## Cl1 N1 Ra2 (R-3m)
r²SCAN+rVV10 results
ab-plane effective electron mass: 0.51 m0
electron effective mass along the c axis: 0.59 m0

## Co1 Ga4 La1 (Pmma)
DFT (r2SCAN) results
E_f: -0.48 eV per atom

## Ga4 Ir2 Rh1 (I4/mmm)
DFT (r2SCAN) results
⟨V_Bader⟩(Rh): 17.8 Å3
⟨V_Bader⟩(Ir): 19.8 Å3
⟨V_Bader⟩(Ga): 12.2 Å3

## Ga3 Ge4 La2 (Cmce)
DFT (r2SCAN) results
⟨V_Bader⟩(La): 22.2 Å3
⟨V_Bader⟩(Ga): 17.5 Å3
⟨V_Bader⟩(Ge): 23.6 Å3

## Ba2 Li1 N4 Re1 (P21/m)
r²SCAN with spin–orbit coupling results
valence-band spin-splitting energy: 0.00 meV
coefficient α of the SOC-induced valence-band spin splitting: 0.00 eV Å
conduction-band spin splitting: 0.00 meV
conduction-band spin-splitting coefficient α: 0.00 eV Å

## Ag2 P1 Rb1 S2 Se2 (C2)
hybrid DFT (HSE06) results
computed E_g^dir: 2.01 eV
computed band-gap energy (incl. SOC): 1.83 eV

## ZnSe2O5 (Pbcn)
DFT (r2SCAN) results
electron effective mass along the c axis: 1.0 m0
conduction-band effective mass along b: 1.2 m0
conduction-band effective mass along a: 4.5 m0

## Cr1 Ni7 (Fm-3m)
DFT (r2SCAN) results
Cr-3d N(E_F) per eV per Cr atom: 1.64
Ni-3d N(E_F) per eV per Ni atom: 1.12

## C2 Nb2 Ti1 (C2/c)
DFT (r2SCAN) results
shortest Ti–C distance: 2.11 Å
shortest Nb–C distance: 2.13 Å

## Al3 Ta2 Zn1 (P63/mmc)
DFT (r2SCAN) results
⟨ε_2^inter⟩ (800–2500 nm): 32

## C17H20O (Cc)
r²SCAN with spin–orbit coupling results
valence-band spin-splitting energy: 0.00 meV
conduction-band spin splitting: 0.00 meV

## Cd1 Na4 O6 Te1 (C2)
DFT (r2SCAN) results
atomic volume: 12.3 A^3/atom

## Fe1 Os1 Sc1 (Imma)
DFT (r2SCAN) results
imaginary dielectric function ε_2 (interband only) at 3 eV: 17
imaginary dielectric function ε_2 (interband only) at 5 eV: 9.7

## In2(SO4)3·5H2O (P-1)
r²SCAN+rVV10 results
elastic constant C45: 1.1 GPa
elastic constant C46: 0.7 GPa
elastic constant C56: 0.3 GPa

## As1 Cs4 K2 Sb1 (P-6m2)
r²SCAN+rVV10 results
formation energy relative to the convex hull: 13 meV atom⁻¹
energy of cohesion: 1.87 eV per atom
crystallographic density D_x: 3.63 g/cm³
DFT+SOC formation energy: -0.522 eV per atom

## Rh1 Sc1 Sn4 (I4/mcm)
DFT (r2SCAN) results
density of states at the Fermi level with spin-orbit coupling: 0.36 per eV per atom